Simulation summary

At the DFT-r2SCAN level, Al5Mo3Ti2 [I-4] shows an energy of formation of -0.25 eV/atom. At the r2SCAN+rVV10 level, TaCN3 [Pnma] shows an energy of formation of -0.67 eV/atom. At the DFT-r2SCAN level, Ca3TiO5 [C2/m] (no spin) shows an energy of formation of -3.11 eV/atom. According to r2SCAN+U, lanthanum nickel manganese oxide [Cc] has an energy of formation of -2.78 eV/atom. According to r2SCAN+rVV10, SnSe5 [P-1] (no spin) has an energy of formation of -0.20 eV/atom. According to r2SCAN+rVV10, AuTaWTe5 [C2/m] has an energy of formation of -0.19 eV/atom. According to DFT-r2SCAN, WIn2O5 [P21/c] has an energy of formation of -1.92 eV/atom. According to DFT-r2SCAN, Ru2MnSe5 [P21] has an energy of formation of -0.58 eV/atom. At the DFT-r2SCAN level, Al3RhY2LaSi2 [Amm2] shows an energy of formation of -0.85 eV/atom. At the DFT-HSE06 level, NaGaTe2 [I-42d] shows an energy of formation of -0.71 eV/atom. According to DFT-r2SCAN, Ta3AlN6 [R3] has an energy of formation of -1.18 eV/atom. At the DFT-r2SCAN level, Mo3N4 [Cmcm] shows an energy of formation of -0.54 eV/atom. According to r2SCAN+rVV10, InZrSbO6 [P42nm] has an energy of formation of -2.43 eV/atom. At the DFT-r2SCAN level, Sn3Rh3Fe2Ti2Hf [Imm2] shows an energy of formation of -0.56 eV/atom. According to r2SCAN+rVV10, Mg4InPSe4 [Pmc21] has an energy of formation of -1.22 eV/atom. At the DFT-r2SCAN level, Al10Co3Fe7 [P4/mmm] shows an energy of formation of -0.32 eV/atom. According to DFT-r2SCAN, Rb7Si2O10N [R3] has an energy of formation of -1.91 eV/atom. At the r2SCAN+rVV10 level, diyttrium triselenide [Immm] shows an energy of formation of -2.18 eV/atom. At the DFT-r2SCAN level, lithium aluminum nitride [Ia-3] shows an energy of formation of -0.99 eV/atom. Measurements on it find a formation enthalpy of -567.8 kJ/mol (cubic, 298 K, oxide melt solution calorimetry). At the DFT-r2SCAN level, NbIn2O5 [Pbcn] shows an energy of formation of -2.20 eV/atom. At the r2SCAN+U level, FeNi2F7 [P21212] shows an energy of formation of -2.43 eV/atom. According to r2SCAN+rVV10, Ni2Y2S5 [P3] has an energy of formation of -1.51 eV/atom. According to r2SCAN+rVV10, SiO7N2 [R-3m] has an energy of formation of -1.02 eV/atom. At the r2SCAN+U level, Cu2La2O5 [P2/c] shows an energy of formation of -2.40 eV/atom.